{"formula": "TeSe (0 0 1)", "sg": "P2_12_12_1", "case": "t_film = 11.2 Å", "xc": "DFT-LDA", "CBM depth below vacuum [eV]": 4.26}
{"formula": "TaPd3", "sg": "P6_3/mmc", "xc": "GGA-PBEsol", "electronic DOS in a window of about ±0.4 eV centered on the Fermi energy [states/eV per atom]": 0.458, "G_Hill [GPa]": 98.84, "VRH Young's modulus [GPa]": 260.3, "C11 [GPa]": 408.1, "C12 [GPa]": 167.2, "C13 [GPa]": 144.7}
{"formula": "BaPd5Ga2 (1 0 0)", "sg": "Immm", "case": "t_film = 9.9 Å", "xc": "SOGGA", "remark": "doubtful: it includes the strain energy of another functional's geometry", "surface energy σ [J m⁻²]": 1.22}
{"formula": "Mg2Ga2Al3", "sg": "C2/m", "case": "(110) surface, 11.2 Å film", "xc": "HSE", "remark": "doubtful: it includes the strain energy of another functional's geometry", "surface energy σ [J m⁻²]": 0.94}